DFT results

Formula; Space group; Method; Result
triclinic Bi₄Co₃MnO₁₂; P1; r2SCAN; "largest atom-resolved magnetic moment 2.64 μB; μ_0M 0.00 T; absolute DOS spin polarization at E_F 100 %; energy by which FM order is favored over the best competing order -118 meV per magnetic atom"
Li2CdGeS4; Pmn21; r2SCAN; "ρ_calc 3.18 g/cm³; energy relative to competing phases -29 meV/atom; crystal binding energy relative to isolated atoms 3.49 eV/atom"
RbAuI3; C2/m; HSEsol; net magnetization 0.00 μB/atom
orthorhombic Hf₂(CN₂)N₂; Immm; r2SCAN; enthalpy of formation -1.30 eV/atom